Computed values

r2SCAN meta-GGA predicts that delafossite copper indium oxide (+1.12% shear strain between [0001] and [11-20]) has an electron effective mass of 0.51 m_e.
r2SCAN meta-GGA predicts that SrMg2As2O8 in R-3 has an electron effective mass of 0.43 m_e.
r2SCAN meta-GGA gives BaLaS2Cl in P4/nmm, #129 (remark: doubtful: the gap is so narrow that the bands may be inverted) an electron effective mass of 0.54 m_e.
r2SCAN+D3(BJ) gives ordered Ga0.75Al0.25Se0.5S0.5 in P3m1, #156 (-1.2% uniaxial strain along [1-100]) an electron effective mass of 0.49 m_e.
DFT (PBEsol) gives ordered Mg0.4Cd0.4Hg0.2Te in Cm, #8 (-1% biaxial strain in the (001) plane) an electron effective mass of 0.09 m_e.
DFT (PBEsol) predicts that 4H-ZnS in P63mc has an electron effective mass of 0.17 m_e. When ZnS (hexagonal (C6v)) is measured, the electron mass is 0.28 m_e (single crystal).
r2SCAN meta-GGA gives Cu2CdSiSSe3 in Cm, #8 an electron effective mass of 0.14 m_e.
HSE06 hybrid DFT gives P3Cl14Br in I4/m, #87 an electron effective mass of 0.67 m_e.
rVV10 predicts that C4H6AuF6N2P in Pa-3 (+2% uniaxial strain along [110]) (remark: doubtful: the cells may differ in a second way, such as a distortion that only some of them made, so their differences needn't come from the stated change) has an electron effective mass of 2.07 m_e.
non-SCC DFTB+LJ (tight binding) predicts that borazine (BNH2) (at 2 GPa) has an electron effective mass of 6.92 m_e.
DFT (PBEsol) predicts that CaZn5O6 (calcium zinc oxide) in P3m1, #156 has an electron effective mass of 0.20 m_e.
DFT (PBEsol) predicts that Mg2Cd3S2Te3 in R3m has an electron effective mass of 0.13 m_e.